DFT results

When V2CoC (R3m) (on the lattice of V2IrC) is calculated with GGA-PBEsol, the near-Fermi-level density of states (DOS, window half-width ≈ 0.2 eV) is 0.899 states/eV per atom, the mean magnitude of the group velocity on the Fermi surface is 2.082 10⁵ m/s, the spin polarisation in the vicinity of the Fermi level is -5.03 % and the maximum spin magnetic moment on a single atom is 0.861 Bohr magnetons.
We ran WC on InGaAs2 (Cmmm) and found that its excess enthalpy over a mechanical mixture of P42/mnm InAs and P42/mnm GaAs is 10.32 meV per atom.
We ran HSE06 on Hf2PtPd (P4/mmm) (remark: doubtful: it includes the strain energy of another functional's geometry) and found that its formation energy per atom is -0.90 eV per atom.
When HgZnS2 (Pna21) is calculated with GGA-PBEsol, the volume is 22.0 Å³ per atom.
When TaAgCo2 (P4/mmm) is calculated with GGA-PBEsol (remark: doubtful), the mean magnitude of the group velocity on the Fermi surface is 2.234 10⁵ m/s.
When Cs2NaInI4 (P2/m) ((001) in-plane biaxial strain of +3%) is calculated with GGA-PBEsol, the calculated minimum vertical band gap is 2.739 eV.
When KNa2SbS2Se2 (Fmm2) is calculated with PET-OMAD-S+D3(BJ) (machine-learned potential), the bulk elastic modulus is 25 GPa.
We ran HSE06 on InAl5P6 (R3) and found that its lowest zone-center optical phonon frequency (negative if imaginary) is 89.08 cm⁻¹.
When Mo2Ti3Mn (R-3m) (on the lattice of Ta2Ti3Mn) is calculated with r2SCAN+rVV10, the near-Fermi-level density of states (DOS, window half-width ≈ 0.2 eV) is 0.951 states/eV per atom.
When Pt7Al (Fm-3m) (using the Ir7Al cell parameters) is calculated with HSE06 (remark: doubtful), the near-Fermi-level density of states (DOS, window half-width ≈ 0.2 eV) is 0.814 states/eV per atom.
We ran r²SCAN on Ti3Ga5 (Pmmm) and found that its volume is 15.4 Å³ per atom.
When NaAlAsH (P63mc) (pressurized to 9 GPa) is calculated with PBEsol+D3(BJ)-ATM, the lowest zone-center optical phonon frequency (negative if imaginary) is 92.31 cm⁻¹, the average electronic part of the relative permittivity is 7.253, the polarization-averaged long-wavelength refractive index is 2.693 and the Δn (ne − no) is -0.376.